First-principles data

## Ti2NbN3 (C2/m), (100) surface, 19.4 Å film
PBE results
density of states within about 0.2 eV of the Fermi level: 0.443 states/eV per atom